LAK gives AlTa3C2 (P6_3/mmc) (-1% uniaxial strain parallel to [0001]) an average DOS within approximately ±0.4 eV of the Fermi level of 0.165 states/eV per atom.

LDA gives ReMo2WS8 (P-6m2) ((0001)-plane biaxial strain: -1.2%) an average DOS within approximately ±0.4 eV of the Fermi level of 0.241 states/eV per atom.

r2SCAN gives MoNb5C3N3 (P3m1) ((0001)-plane biaxial strain: -1.5%) an average DOS within approximately ±0.4 eV of the Fermi level of 0.381 states/eV per atom, an E(ε) − E(0) of 10.93 meV atom⁻¹ and an average in-plane stress (σ_xx + σ_yy)/2 (tensile > 0) of -10.82 GPa.

r2SCAN predicts that Ba2Si3Ge (C2) has an average DOS within approximately ±0.4 eV of the Fermi level of 0.309 states/eV per atom.

revTPSS gives Zn2CoO3 (Cmc2_1) (spin-paired calculation) an average DOS within approximately ±0.4 eV of the Fermi level of 0.428 states/eV per atom.

optB88-vdW predicts that TaNbW2S4Se4 (P-6m2) (-0.8% biaxial strain in the (0001) plane) has an average DOS within approximately ±0.4 eV of the Fermi level of 0.404 states/eV per atom.

RPBE predicts that Ni3CoSi8 (Pmmm) (under +1.12% shear between [001] and [100]) (remark: doubtful) has an average DOS within approximately ±0.4 eV of the Fermi level of 0.227 states/eV per atom.

PBE predicts that HfV2H4 (I41/a) has an average DOS within approximately ±0.4 eV of the Fermi level of 0.487 states/eV per atom.